crystal, space group, case, functional, remark, result
baddeleyite-type HfO2, -, "Y incorporated on the Hf sublattice adjacent to Nb incorporated on the Hf sublattice, charge 0, atom: Nb with 7 O at 1.89 to 2.25 Å, part of the defect", r²SCAN, -, Bader charge of Nb (ground state) 2.82 e
"perovskite BaTiO3:Zn,Ta (1 Zn_Ti + 2 Ta_Ti per 8 f.u.)", -, "lowest-energy configuration found, zero stress, space group Cm, pseudocubic axes with a ≤ b ≤ c", LDA, not checked against measurements, lattice constant a 3.983 Å; lattice constant b 3.983 Å; lattice constant c 3.987 Å; volume per formula unit 63.26 Å³; mean bond angle at the anions that join octahedra 175.8 degrees; largest deviation of a cell angle from 90° 0.1 degrees
"amorphous multicomponent oxide with In, Ga and Zn cations in a mole ratio of 1:3:6", -, "O atom (bonded to 1 Ga and 3 Zn; 3.66 Å from the defect) at an O vacancy (charge +2; the missing O was bonded to 1 Ga and 3 Zn; nearest metals Zn at 2.2 Å, Ga at 2.3 Å, Zn at 2.5 Å, Zn at 2.6 Å and Ga at 3.1 Å)", LAK on r2SCAN geometries, "such values missed their lab check; a learned potential made the glass; includes a lasting rearrangement of the glass; the sign means little, as η is near 1", quadrupole coupling C_Q of ¹⁷O -2.49 MHz
4H-SiC, -, "O at an interstitial site adjacent to Si on the C site, 4H polytype, charge +1, spin 1/2, on the quasi-cubic site of C, about C1 symmetry, nucleus: Si with 1 O at 1.65 Å and 3 C at 1.85 to 1.86 Å, 2.79 Å from the atom with the most spin", HSE06, this charge is never the stable one, net spin on the atom (in its Voronoi cell) 0.021 electrons; net s spin on the atom (in its PAW sphere) 0.005 electrons; net p spin on the atom (in its PAW sphere) 0.015 electrons; net d spin on the atom (in its PAW sphere) 0.003 electrons
acetylacetone (enol) adsorbed on α-quartz SiO2(10-10) with 7.6 vicinal silanols per nm², -, "adsorbed as the whole molecule, 0.76 per square nanometre", RPBE-D3//r2SCAN+rVV10, the same calculation in r2SCAN+rVV10 missed its lab check, adsorption energy (negative if bound) -0.65 eV
reactant complex of the gas-phase reaction Hf(CH3O)(MeCp)2(CH3) + Si(O)(OSiH3)2 → Hf(OSi(OCH3)(OSiH3)2)(MeCp)2(CH3), -, "singlet; second reactant: a molecular model of a silanone, which is an Si=O; surface modeled: silica", ωB97X-D3(BJ), -, entropy at 298 K and 1 bar relative to the separated reactants -245.1 J/(mol K); Hf-O distance (additional bond between the two reactants) 2.29 Å; Hf-O Mayer bond order (additional bond between the two reactants) 0.27; total Hirshfeld charge on the first reactant's atoms 0.34 e
Mo, Im-3m, "ordered substitutional alloy with Sn occupying 1/16 of the Mo sites, neutral Mo15Sn supercell, space group Pm-3m, uniaxial tension along [100], transverse stresses relaxed", r²SCAN, -, strain energy (at 1% tensile strain) 1.6 meV/atom; strain energy (at 2.5% tensile strain) 9.7 meV/atom; strain energy (at 5% tensile strain) 36.8 meV/atom; strain energy (at 7.5% tensile strain) 77.3 meV/atom; strain energy (at 10% tensile strain) 127.3 meV/atom; strain energy (at 12.5% tensile strain) 182.2 meV/atom
zinc-blende AlAs, -, "Ge incorporated on the Al sublattice, total magnetization (μB): 0 for q = +1, 1 for q = 0", HSE06 + one-dimensional multiphonon theory, "from an extrapolated curve; other routes probably dominate; such values missed their lab check badly, and real capture can be far faster", direct multiphonon capture cross-section at 300 K (electron capture at charge +1) 5.9e-19 cm²; direct multiphonon capture cross-section at 150 K (electron capture at charge +1) 1.4e-18 cm²; direct multiphonon capture cross-section at 450 K (electron capture at charge +1) 3.4e-19 cm²; direct multiphonon capture coefficient at 300 K (electron capture at charge +1) 1.2e-11 cm³/s; activation energy of the capture cross-section near 300 K (electron capture at charge +1) -0.03 eV